MoFe2B4 (Immm, orthorhombic), (001) surface, 6.3-Å-thick slab by DFT (PBEsol) -> magnetic moment 0.46 μB/atom